First-principles data

- Mg2 S5 Sn3 (R-3m): r2SCAN lowest zone-centre optic mode frequency (negative when imaginary) 41.44 cm^-1
- Al2 Ru3 Sn1 (P-3m1): PBEsol lowest zone-centre optic mode frequency (negative when imaginary) 142.1 cm^-1
- Ba2NF (R-3m), at 4 GPa: r2SCAN lowest zone-centre optic mode frequency (negative when imaginary) 69.84 cm^-1
- Al1 As3 Ga3 Sb1 (R3m): r2SCAN lowest zone-centre optic mode frequency (negative when imaginary) 45.47 cm^-1, directionally averaged lattice thermal conductivity κ_L at 300 K 26.96 W/(m·K), κ_L perpendicular to c at 300 K 31.19 W/(m·K), orientation-averaged phonon thermal conductivity at 300 K for isotopically pure material 27.50 W/(m·K)